First-principles data

At the r²SCAN + Boltzmann transport with a constant mean free path level, BaCu2Ga [R-3m] (r2SCAN structure) (remark: not checked against measurements) shows an orbital MR (B ⊥ I, Bλ = 100 T nm, three-axis average) of 1.4 %, an orbital MR (B ⊥ I, Bλ = 1000 T nm, three-axis average) of 44 %, an orbital Δρ∥/ρ0 averaged over three axes at Bℓ = 100 T·nm of 0.43 % and an orbital Δρ∥/ρ0 averaged over three axes at Bℓ = 1000 T·nm of 12 %. According to transition-state theory on rev-vdW-DF2//r²SCAN+rVV10, the reaction SnCl2(g) + H* → SnHCl2* (insertion in a surface bond) at a surface Si atom on H-covered Si(001)-2×1 (2.36 nm² cell) (remark: not checked against measurements) has a base-10 log of the elementary-step rate constant, in s⁻¹, from the adsorbed initial state at 800 °C of 6.0 and a base-10 log of the elementary-step rate constant, in s⁻¹, from the adsorbed initial state at 1000 °C of 7.1. At the r²SCAN + Landauer transport level, the Mo-terminated A15 Mo3Si(001) / 7 atomic planes of N-terminated rock-salt TiN(111) / Mo-terminated A15 Mo3Si(001) junction (bottom → top, 3:10:3 surface cells, ε_max = 3.9%, close-packed rows ∥) (remark: this method missed its lab check on sharp joins of pure metals; an idealized interface; may not be converged; a lower structure may exist) shows a RA product of 3.71 fΩ m², an average electron reflection coefficient of 75.1 % and a specific Landauer conductance (per unit area) of 0.2024 ×10¹⁵ S/m². At the r²SCAN + Boltzmann transport with a constant mean free path level, YPdSi [Pmmn] (r2SCAN structure, axes a < c < b) (remark: not checked against measurements) shows an orbital MR (B ⊥ I, Bλ = 100 T nm, three-axis average) of 2.3 %, an orbital MR (B ⊥ I, Bλ = 1000 T nm, three-axis average) of 46 %, an orbital Δρ∥/ρ0 averaged over three axes at Bℓ = 100 T·nm of 0.83 % and an orbital Δρ∥/ρ0 averaged over three axes at Bℓ = 1000 T·nm of 11 %. At the PBEsol on HSE06 geometries level, interstitial Co in 4H-SiC [P63mc] (4H polytype, charge +1, spin 1, about C3v symmetry) shows a net unpaired spin on all carbon atoms combined of 0.36 electrons, a net unpaired spin on all cobalt atoms combined of 1.43 electrons and a net unpaired spin on all silicon atoms combined of 0.21 electrons. At the r²SCAN level, regular Si-Si bonding site near the interface of Si(001) with Si4O5N2 (0.1 Å into the amorphous Si4O5N2 from interface 2, total charge 0, reaction: among the atoms of Si-Si + H2O, a step that breaks Si-Si and O-H and forms Si-H, Si-O and Si-H) (remark: one path at one site in one model; not checked against measurements) shows an initial-state energy on the reaction path, measured from the bare neutral site and isolated H2O of 0.11 eV and a ΔEFS vs. neutral site + H2O(g) of 1.49 eV. At the r²SCAN+rVV10//rev-vdW-DF2 level, CF2CCHC(CF2)OH adsorbed on θ-CuAl2(001) with Al termination (remark: the same calculation in rev-vdW-DF2 missed its lab check on binding energies; some starts fell apart, so it may be short-lived) shows a free energy of adsorption with harmonic vibrational contributions at 200 °C and 10 Pa of -1.86 eV, a free energy of adsorption with harmonic vibrational contributions at 300 °C and 10 Pa of -1.52 eV and a free energy of adsorption with harmonic vibrational contributions at 400 °C and 10 Pa of -1.20 eV. According to RPBE//rev-vdW-DF2, the surface reaction cyclo[CH(CH3)CH2CH2CH2CH2](ads) → cyclo[C(CH3)CH2CH2CH2CH2](ads) + H(ads) on Al3Sc(111) with mixed Al/Sc termination (remark: not checked against measurements) has a ΔE_rxn (species adsorbed separately) of 0.87 eV. According to r²SCAN + Boltzmann transport with a constant mean free path, rocksalt BiLa (r2SCAN lattice parameters and atomic positions) (remark: this method missed its lab check; without dispersion, so weakly bound layers or chains may lie too far apart; its Fermi surface is small, so slight doping could change this greatly; the mean Hall coefficient's sign depends on the scattering that is assumed; the bands' parts of the mean Hall coefficient nearly cancel, so unequal scattering could change even its sign) has an ordinary Hall coefficient R0 in the weak-field limit at 295 K (negative for electron-like carriers) of -81.2 ×10⁻¹⁰ m³/C. According to r²SCAN + SOC, antiperovskite CInTi3 (r2SCAN lattice parameters and atomic positions) has a Fermi velocity averaged over the Fermi surface of 2.78 ×10⁵ m/s. According to PBE0-D3(BJ)//ωB97X-D3(BJ), the gas-phase ion-pair formation e⁻ + Al(vinyl)Cl → Al(vinyl)⁺ + Cl⁻ + e⁻ (remark: not checked against measurements) has a thermodynamic threshold (T = 0 K) of 7.86 eV. According to r²SCAN-D4//ωB97X-D3(BJ), the complex of InH(CH3)2 with BH2CH3 formed when In(CH3)3 and BH3 exchange ligands in the gas phase (singlet state) (remark: not checked against measurements) has an enthalpy at 298 K with respect to the infinitely separated reactants of -161.7 kJ/mol. At the HSE06 on r²SCAN+rVV10 geometries level, polar orthorhombic ZrO2 with Ce substituting for 6.25% of the cations (film orientation (111), +3% biaxial strain, Zr30Ce2O64 simulation cell, one quasi-random structure) (remark: not checked against measurements) shows a calculated band-gap energy (counting any defect levels) of 3.89 eV. At the TASK on r²SCAN geometries level, InGaZnO4 (R3m) with Al on 11.1% of the Zn sites (1.4×10²¹ cm⁻³) (crystal with Ga and Zn in separate layers, periodic array of neutral dopants, at the undoped r2SCAN lattice, no spin-orbit coupling) (remark: the same calculation in HSE06 missed its lab check) shows a calculated change in Eg with doping (host-like valence edge to host-like conduction edge) of 0.072 eV. According to r²SCAN+rVV10, a coherent epitaxial Ta film on Rh(110) (1-monolayer film) (remark: the slab's magnetism may be an artefact) has a work function of 4.07 eV, a nearest-neighbour distance between first-layer atoms and substrate Rh atoms of 2.63 Å, a net atomic charge from Bader analysis, per first-layer atom of 0.89 e, an abs(μ_spin) per atom (Hirshfeld, top layer) of 0.67 μB and an εd − EF (top layer) of 0.53 eV. At the ωB97M-V/SMD//B3LYP-D4 with no outer waters level, the aqueous conversion of [MoO2(C2H3O3)(OH)(H2O)] (distorted octahedral, singlet, ligand bound by 1 alcohol OH and 1 carboxyl O, protonated at coordinated alcohol O) to [MoO2(C2H3O3)(OH)] (trigonal bipyramidal, singlet, ligand bound by 1 alcohol O and 1 carboxyl O, protonated at carboxyl O) (balanced by liquid water; ligand, in any protonation state: glycolate) (remark: not checked against measurements) shows a standard-state Gibbs free energy change (25 °C) of -0.5 kJ/mol. At the scalar-relativistic r²SCAN level, the isolated neutral Sr–Lu diatomic system (zero of energy at infinitely separated atoms, lowest electronic state obtained) (remark: not checked against measurements) shows an interaction energy ΔE_int at 0.8 Å of 557.3 eV, an interaction energy ΔE_int at 0.9 Å of 346.1 eV, an interaction energy ΔE_int at 1 Å of 219.7 eV, an interaction energy ΔE_int at 1.1 Å of 142.5 eV, an interaction energy ΔE_int at 1.2 Å of 93.96 eV and an interaction energy ΔE_int at 1.3 Å of 63.18 eV. At the r²SCAN+rVV10 level, Pca21-phase ZrO2 with Mo on 12.5% and vacancies on 6.25% of the cation sites, the vacancies compensating the dopant charge (no applied stress, Zr26Mo4O64 quasirandom supercell (one configuration), homogeneous reversal via polar-spacer layer interchange) (remark: not checked against measurements; the band's highest image may be no saddle) shows a ferroelectric switching barrier of 43.2 meV per formula unit. At the LAK on r²SCAN geometries level, an O atom (bonded to 1 In and 2 Zn; to 2 In and 2 Zn without the defect; 3.48 Å from the defect) at interstitial H (charge -1; as a hydroxyl; nearest metals Zn at 2.3 Å, Zn at 2.4 Å, Zn at 2.5 Å, In at 2.8 Å and Zn at 3.0 Å) in amorphous indium zinc oxide with an atomic In:Zn ratio of 1:2 (remark: such values missed their lab check; a learned potential made the glass; metals trap two of the electrons, and in HSE06 such forms are almost never as stable as charge +1) shows a ¹⁷O quadrupole coupling constant (C_Q) of 3.19 MHz. According to ωB97M-V//ωB97X-D3(BJ), the gas-phase dissociative electron attachment e⁻ + MoMeCl2 → MoMeCl⁻ + Cl (remark: not checked against measurements) has a thermodynamic threshold (T = 0 K) of 2.60 eV. At the HSE06 level, one Cl atom replacing one O atom in amorphous In-Ga-Zn oxide (In:Ga:Zn atomic ratio 1:3:6) (O site with Ga–O = 1.83 Å, Zn–O = 2.04 Å and In–O = 2.13 Å before defect formation) (remark: a learned potential made the glass; not checked against measurements; one site in one model) shows a ΔE for filling V_O with ½Cl2 (q = 0 → +1, EF = E_CBM, negative if favorable) of -2.47 eV and a ΔE for filling V_O with ½Cl2 (q = +2 → +1, EF = E_CBM, negative if favorable) of -2.43 eV. At the r²SCAN+rVV10 level, hydroxylated α-Al2O3(0001), with 15.3 bridging OH per nm², after replacing 5.1 OH per nm² by Cl (1.37 nm² cell) (remark: a rebuilt layer, which a real surface needn't reach; from a provisional projection) shows a mean ICOHP of the intact Al–O back bonds before modification, for surface Al bonded to 1 Cl of the added atoms of -4.82 eV and a final-state average ICOHP of the unbroken back bonds to O of surface Al atoms having 1 added Cl neighbors of -5.13 eV. At the r²SCAN level, a Ga atom (neighbours O at 1.81, 1.84 and 1.87 Å; H at 1.63 Å; nearest metal Zn at 3.03 Å; 1.63 Å from the defect) at an O vacancy holding one H (charge +1; as H on metal; the missing O was bonded to 2 In and 1 Ga; nearest metals Ga at 1.8 Å, In at 2.3 Å, In at 2.7 Å, Zn at 3.2 Å and In at 3.5 Å) in a-InGaZnO4 at a low density of 4.75 g/cm³ (remark: such values missed their lab check; a learned potential made the glass; the sign means little, as η is near 1) shows a C_Q(⁷¹Ga) of -8.2 MHz and a ηQ of 0.92. At the PBE0-D3(BJ) level, the gas-phase reaction MoF3(OH)2 → MoF3(OH) + OH shows a Mo-L bond length in the reactant (L = leaving ligand, bound through O) of 1.848 Å, a Σ(Wiberg-Mayer bond orders) to the leaving ligand of 1.02, an inverse compliance constant of the breaking bond of 427 N/m, a q_Bader(LG), reactant (LG = leaving group) of -0.45 e and an electronic bond dissociation energy without fragment relaxation of 413 kJ/mol. At the rev-vdW-DF2//r²SCAN+rVV10 level, tetrakis(dimethylamido)hafnium adsorbed on a full inhibitor layer of trimethoxy(propyl)silane (bound by Si(nPr)(OMe)3 → SiC6H15O3* + ½ H2; 1.9 per nm²), less one molecule per cell, on bare Ru(0001) (1.57 nm² cell) (remark: not checked against measurements) shows a non-dissociative adsorption energy (negative if bound) of -1.42 eV. According to PBEsol, O substituting for Al in an off-center position in AlPt [P2_13] (remark: not checked against measurements) has a ΔEf relative to the most stable O site (Pt-rich limit set by E_f = 0 for a native defect) of 0.77 eV, a ΔEf relative to the most stable O site (Al-rich limit set by E_f = 0 for a native defect) of 4.58 eV and an E_f − E_f,min for O sites at mid-range chemical potentials of 2.68 eV. According to r²SCAN+rVV10, P21/c HfO2 with 3.12% of the cations replaced by Ba, charge-balanced by O vacancies at 1.56% site concentration (polar-phase (001) in-plane lattice, ε∥ = +1%, this phase in its lowest-energy epitaxial orientation, single quasirandom Hf31BaO63 supercell) (remark: not checked against measurements) has a mean static relative permittivity at constant strain of 18.3, a static εzz at fixed strain, z along the film normal, the long axis along z and the twofold axis normal to z of 15.5, a mean optical dielectric constant of 4.59, a lowest principal static dielectric constant at constant strain of 15.0, an intermediate principal static κ at fixed strain of 19.7 and an ε_max^S (static, largest principal value) of 20.1. According to scalar-relativistic r²SCAN, the isolated neutral He–O diatomic system (zero of energy at infinitely separated atoms, lowest electronic state obtained) (remark: not checked against measurements) has an interaction energy ΔE_int at 0.05 Å of 3431.4 eV, an interaction energy ΔE_int at 0.07 Å of 2214.5 eV, an interaction energy ΔE_int at 0.1 Å of 1350.5 eV, an interaction energy ΔE_int at 0.125 Å of 969.6 eV, an interaction energy ΔE_int at 0.15 Å of 725.7 eV and an interaction energy ΔE_int at 0.2 Å of 435.5 eV. At the r²SCAN+rVV10 level, the reaction Si-N + HF → Si-F + H-N of one molecule with one Si-N bond in amorphous Hf2Si2O5N2 (at one 1.78 Å bond picked for a low transition state and for a low product, with the attacked Si bonded to 3 O and 1 N, and the leaving N to 3 Si at angles of 116° and 120° to the bond, before the molecule comes) (remark: a learned potential made the glass) shows a net Bader charge of the silicon atom under attack of 3.21 e and a partial charge (Bader) on the leaving N of -2.30 e. At the r²SCAN level, an O atom (bonded to 1 In and 3 Zn; 3.26 Å from the defect) at an O vacancy (charge 0; the missing O was bonded to 1 In, 1 Ga and 1 Zn; nearest metals Ga at 1.4 Å, In at 1.8 Å, Zn at 2.5 Å, In at 3.5 Å and In at 3.5 Å) in amorphous In-Ga-Zn oxide (In:Ga:Zn = 1:1:4) (remark: not checked against measurements; a learned potential made the glass; with the core hole its sign may differ) shows an initial-state O 1s core-level shift (CLS) from the mean O binding energy in the defect-free film of 0.18 eV and an initial-state O 1s core-level binding energy shift relative to the same atom in the defect-free structure of 0.05 eV. At the HSE06 ΔSCF on r²SCAN geometries level, an O atom (neighbours Zn at 1.94 Å (which has 4 O), Ga at 1.99 Å (5 O), In at 2.19 Å (6 O), In at 2.37 Å (6 O); 1.52 Å from the defect) at an O vacancy (charge +2; the missing O was bonded to 3 In and 1 Zn; nearest metals Zn at 2.1 Å, In at 2.2 Å, In at 2.3 Å, In at 2.3 Å and Ga at 3.4 Å) in amorphous phase of In-Ga-Zn-O with 10:1:1 cation stoichiometry (remark: not checked against measurements; a learned potential made the glass; without the cell's charged background, about 0.2 eV higher per unit of positive charge) shows a XPS chemical shift ΔEb of the O 1s level relative to its mean in the defect-free film of 0.31 eV. At the ωB97M(2)//PBE0-D3(BJ) level, the gas-phase reaction GaF3(CO) → GaF3 + CO (remark: this method missed its lab check) shows a bond dissociation enthalpy at 298 K of 49.1 kJ/mol.